| formula | space group | functional | mean Y-site bond distance (CN = 4) [angstrom] |
|---|---|---|---|
| Ga3YN4 | Cm | PBE | 2.190 |
| GaY3N4 | Pm, No. 6 | PBEsol | 2.267 |